r2SCAN predicts that a (211) slab of orthorhombic YMnAl (space group Imma, No. 74) has an E_vac − E_F of 3.7 eV.
r2SCAN gives a (01-12) slab of rhombohedral CaNi3 (space group R-3m, No. 166) an E_vac − E_F of 3.5 eV.
r2SCAN predicts that the (101) surface of Sc12Ni5Al (space group Immm) (no spin) has an E_vac − E_F of 3.8 eV.
r2SCAN gives a (114) slab of tetragonal RuCu2Zn5 (space group I4/mmm, No. 139) an E_vac − E_F of 4.7 eV.
r2SCAN predicts that the (10-12) surface of Zr2V3Ni (space group P63/mmc) has an E_vac − E_F of 3.6 eV.
r²SCAN+rVV10 predicts that a (111) slab of orthorhombic ZrP2 (space group Pnma, No. 62) has an E_vac − E_F of 4.3 eV.
r2SCAN gives a (11-1) slab of monoclinic Sr2ReN3 (space group C2/c, No. 15) an E_vac − E_F of 2.5 eV.
r²SCAN+rVV10 predicts that a (102) slab of famatinite-type Cu3AsSe4 has an E_vac − E_F of 5.4 eV.
r2SCAN predicts that a (101) slab of tetragonal Ti2Al (space group I4/mcm, No. 140) has an E_vac − E_F of 4.0 eV.
r2SCAN gives a (001) slab of tetragonal ReAl (space group P4/nmm, No. 129) an E_vac − E_F of 2.6 eV.
r²SCAN+rVV10 predicts that a (401) slab of orthorhombic Ba5Tl2I2 (space group Cmce, No. 64) has an E_vac − E_F of 2.4 eV.
r2SCAN gives a (301) slab of tetragonal FeCo4Ni4 (space group I4/mmm, No. 139) an E_vac − E_F of 4.9 eV.
r2SCAN predicts that a (10-2) slab of monoclinic NbWO5 (space group C2/c, No. 15) has an E_vac − E_F of 5.2 eV.
r2SCAN predicts that a (041) slab of orthorhombic CaHgCd2 (space group Cmcm, No. 63) has an E_vac − E_F of 3.5 eV.
r2SCAN gives a (01-18) slab of rhombohedral Y4BSe3 (space group R-3m, No. 166) an E_vac − E_F of 3.0 eV.
PBEsol predicts that a (114) slab of orthorhombic Sc2Ni2Si (space group Immm, No. 71) (no spin) has an E_vac − E_F of 3.5 eV.
r²SCAN+rVV10 predicts that a (001) slab of monoclinic Li6Ba2Mg (space group C2/m, No. 12) has an E_vac − E_F of 3.1 eV.
r2SCAN gives the (101) surface of TbPdAs (space group Pnma) an E_vac − E_F of 2.9 eV.
r2SCAN predicts that a (021) slab of orthorhombic Sc5Se3 (space group Pnma, No. 62) has an E_vac − E_F of 3.2 eV.
r2SCAN predicts that a (112) slab of orthorhombic ZrNbP (space group Pnma, No. 62) has an E_vac − E_F of 3.8 eV.
r2SCAN predicts that the (116) surface of TbMn2Si2 (space group I4/mmm) has an E_vac − E_F of 4.0 eV.
r2SCAN predicts that a (10-11) slab of trigonal La2GdO3 (space group P-3m1, No. 164) has an E_vac − E_F of 2.6 eV.
PBEsol predicts that a (110) slab of cubic HfNi4Au (space group F-43m, No. 216) (no spin) has an E_vac − E_F of 4.4 eV.
r²SCAN+rVV10 predicts that a (110) slab of cubic MgCuIn (space group F-43m, No. 216) has an E_vac − E_F of 4.1 eV.